{"formula": "Sc₄Co₂Au (0001) surface", "sg": "#166", "case": "thickness t = 21.3 Å", "xc": "DFT-r2SCAN", "work function Φ [eV]": 2.73}
{"formula": "AuAg₂ (100) surface", "sg": "#71", "case": "thickness t = 5.7 Å", "xc": "WC", "remark": "doubtful", "near-Fermi-level density of states (DOS, window half-width ≈ 0.2 eV) [states/eV per atom]": 0.370}
{"formula": "MgAg3Zn3", "sg": "P63/m", "case": "(0001) surface, 9.0 Å film", "xc": "HSE12", "near-Fermi-level density of states (DOS, window half-width ≈ 0.2 eV) [states/eV per atom]": 0.346}
{"formula": "Ba₂AlBiO₆", "sg": "#225", "xc": "SG4", "atomic volume [Å3/atom]": 13.3}
{"formula": "ZnAl2O4 spinel", "sg": "Fd-3m", "case": "Nb substituting for Zn, 1 in 8", "xc": "EV93", "remark": "doubtful: the moment doesn't fit the electron count, so bands are partly filled on this k-mesh", "M_tot per cell [μB]": 2.492, "highest spin moment of any atom [μB]": 1.849}
{"formula": "RuB₂ (ruthenium diboride)", "sg": "#59", "case": "Y atom occupying a Ru lattice site, substitution level 1/8", "xc": "DFT-r2SCAN", "near-Fermi-level density of states (DOS, window half-width ≈ 0.4 eV) [states/eV per atom]": 0.286}
{"formula": "CoPt₄", "case": "thin (101̄1)-oriented layer, thickness ≈ 7 Å, indexed as {733} in the underlying cubic cell", "xc": "DFT-HSE06", "near-Fermi-level density of states (DOS, window half-width ≈ 0.2 eV) [states/eV per atom]": 0.505, "DOS spin polarization near E_F [%]": -44.31, "highest spin moment of any atom [μB]": 2.453}
{"formula": "MnFeAl (100) surface", "sg": "#129", "case": "thickness t = 5.6 Å", "xc": "DFT-PBEsol", "work function Φ [eV]": 3.88}
{"formula": "SrMg₂PtIn", "sg": "#107", "case": "Ag atom occupying an In lattice site, substitution level 1/5", "xc": "TM", "remark": "doubtful: it includes the strain energy of another functional's geometry", "substitution energy [eV]": 0.35}
{"formula": "MgAuAg3", "sg": "Cmcm", "case": "(010) surface, 10.4 Å film", "xc": "MS-PBEl", "remark": "doubtful: it includes the strain energy of another functional's geometry", "E_surf [J/m2]": 0.94}
{"formula": "KLi2AcBi2", "sg": "P-3m1", "case": "Zn substituting for Li, 1 in 8", "xc": "DFT-HSE06", "remark": "doubtful: it includes the strain energy of another functional's geometry", "substitution energy [eV]": 1.15}
{"formula": "8H-ZnS", "sg": "P63mc", "case": "Re substituting for Zn (site 2 of 4), 1 in 24", "xc": "BEEF-vdW", "M_tot per cell [μB]": 1, "highest spin moment of any atom [μB]": 0.559}